Computed values

Crystal  Case  Method  Remark  Result
(100)-(2×1) Si₀.₅Ge₀.₅ with a single H on each dimer atom, after trading 1.6 H per nm² for I  reaction H(surface) + HI(g) → I(surface) + H2(g), 1.23 nm² supercell  rev-vdW-DF2//r2SCAN+rVV10  r2SCAN+rVV10 missed its lab check on metals; one random arrangement of the alloy  mean reaction energy (from zero up to this coverage) -1.02 eV; mean reaction energy (from 0.8 per nm² up to this coverage) -1.02 eV
hydroxylated β-Ga₂O₃(010) (5.8 terminal and 5.8 bridging OH/nm²) after adsorption of 4.4 HCl/nm²  reaction HCl(g) → HCl(surface, split or whole), 1.37 nm² supercell  r2SCAN+rVV10  not checked against measurements  mean reaction energy (from zero up to this coverage) -1.29 eV; mean reaction energy (from 2.9 per nm² up to this coverage) -0.94 eV
F-covered Si(100) at 10.2 F atoms/nm², starting from the clean p(2×2) buckled-dimer surface  reaction 1/2 F2(g) → F(surface), 1.18 nm² supercell  RPBE//r2SCAN+rVV10  r2SCAN+rVV10 missed its lab check on metals; a rebuilt layer, which a real surface needn't reach  mean reaction energy (from zero up to this coverage) -4.13 eV; mean reaction energy (from 8.5 per nm² up to this coverage) -3.64 eV
F-covered Cu(110) at a coverage of 2.8 F atoms/nm², starting from the clean surface  reaction F(g) → F(surface), 0.72 nm² supercell  RPBE//r2SCAN+rVV10  r2SCAN+rVV10 missed its lab check  mean reaction energy (from zero up to this coverage) -3.85 eV
initially bare Al(100), after adsorbing 9.4 Cl per nm²  reaction HCl(g) → Cl(surface) + 1/2 H2(g), 1.27 nm² cell  RPBE//r2SCAN+rVV10  r2SCAN+rVV10 missed its lab check; a rebuilt layer, which a real surface needn't reach  mean reaction energy (from zero up to this coverage) -1.04 eV
rearranged hydroxylated hexagonal La₂O₃(0001) surface with OH groups, after substitution of Br for 7.5 OH per nm²  reaction OH(surface) + HBr(g) → Br(surface) + H2O(g), 1.20 nm² supercell  rev-vdW-DF2//r2SCAN+rVV10  not checked against measurements; a rebuilt layer, which a real surface needn't reach  mean reaction energy (from zero up to this coverage) -0.75 eV; mean reaction energy (from 5.0 per nm² up to this coverage) -0.62 eV
initially bare monoclinic HfO2(-111), after replacing 1.5 O per nm² by S  reaction O(surface) + 1/2 S2(g) → S(surface) + 1/2 O2(g), 1.31 nm² cell  r2SCAN+rVV10  not checked against measurements  mean reaction energy (from zero up to this coverage) 1.27 eV
structurally rearranged OH-functionalized amorphous SiO₂ surface following OH-to-Cl ligand exchange at 0.7 nm⁻²  reaction OH(surface) + 1/2 Cl2(g) → Cl(surface) + 1/2 O2(g) + 1/2 H2(g), 1.45 nm² supercell  rev-vdW-DF2//r2SCAN+rVV10  not checked against measurements; one patch of a glass that a learned potential made  mean reaction energy (from zero up to this coverage) 1.74 eV
monolayer MoS2, after replacing 8.6 S per nm² by Cl  reaction S(surface) + 1/2 Cl2(g) → Cl(surface) + 1/2 S2(g), 1.40 nm² cell  RPBE//r2SCAN+rVV10  not checked against measurements; a rebuilt layer, which a real surface needn't reach  mean reaction energy (from zero up to this coverage) 1.21 eV
F-containing a-Al₂O₃ after O → 2 F exchange at 1.8 O/nm² (rearranged structure)  reaction O(surface) + F2(g) → 2 F(surface) + 1/2 O2(g), 1.11 nm² supercell  rev-vdW-DF2//r2SCAN+rVV10  not checked against measurements; a rebuilt layer, which a real surface needn't reach; one patch of a glass that a learned potential made  mean reaction energy (from zero up to this coverage) -4.38 eV
clean InP(110) surface after uptake of 5.4 H atoms/nm²  reaction 1/2 H2(g) → H(surface), 1.47 nm² supercell  RPBE//r2SCAN+rVV10  r2SCAN+rVV10 missed its lab check on metals  mean reaction energy (from zero up to this coverage) -0.09 eV; mean reaction energy (from 4.1 per nm² up to this coverage) -0.18 eV
initially bare wurtzite ZnO(10-10), after replacing 6.0 O per nm² by 2 Cl each  reaction O(surface) + 2 HCl(g) → 2 Cl(surface) + H2O(g), 1.34 nm² cell  r2SCAN+rVV10  not checked against measurements  mean reaction energy (from zero up to this coverage) -2.35 eV; mean reaction energy (from 4.5 per nm² up to this coverage) -2.26 eV
Mo(110), with half a layer of O in threefold hollows (2×1), after adsorbing 14.3 Cl per nm²  reaction 1/2 Cl2(g) → Cl(surface), 1.12 nm² cell  rev-vdW-DF2//r2SCAN+rVV10  r2SCAN+rVV10 missed its lab check; a rebuilt layer, which a real surface needn't reach  mean reaction energy (from zero up to this coverage) -1.43 eV; mean reaction energy (from 10.7 per nm² up to this coverage) -1.07 eV
initially bare bixbyite-type Y₂O₃(111) after O → 2 Cl exchange at 1.5 O sites per nm²  reaction O(surface) + 2 HCl(g) → 2 Cl(surface) + H2O(g), 1.94 nm² supercell  HSE06//r2SCAN+rVV10  not checked against measurements  mean reaction energy (from zero up to this coverage) -3.49 eV; mean reaction energy (from 0.5 per nm² up to this coverage) -3.42 eV
β-Si3N4(0001) with 6.0 F and 6.0 NH per nm², after replacing 2.7 N per nm² by 3 F each  reaction N(surface) + 3 HF(g) → 3 F(surface) + NH3(g), 1.50 nm² cell  RPBE//r2SCAN+rVV10  not checked against measurements; a rebuilt layer, which a real surface needn't reach; this coverage is unstable against its neighbours, or a lower structure was missed  mean reaction energy (from zero up to this coverage) -1.77 eV; mean reaction energy (from 2.0 per nm² up to this coverage) -0.78 eV
structurally rearranged OH-functionalized amorphous InGaZnO₄ surface following OH-to-F ligand exchange at 1.7 nm⁻²  reaction OH(surface) + 1/2 F2(g) → F(surface) + 1/2 O2(g) + 1/2 H2(g), 1.16 nm² supercell  RPBE//r2SCAN+rVV10  not checked against measurements; one patch of a glass that a learned potential made  mean reaction energy (from zero up to this coverage) -0.86 eV